With r2SCAN+rVV10, we obtain for the etch step ClF3(g) → ClF2 (on 1 In and 1 O) + F (on 2 In) (ClF3 breaking its Cl-F bond) on bare (111) surface of cubic bixbyite In2O3 (lateral cell size: 1.78 nm²) (remark: charges from the smooth valence density) a q_Bader(reacting In) at the TS of 1.88 e, a q_Bader(reacting O) at the TS of -0.94 e, a q_Bader(reacting Cl) at the TS of 1.04 e and a q_Bader(reacting F) at the TS of -0.59 e.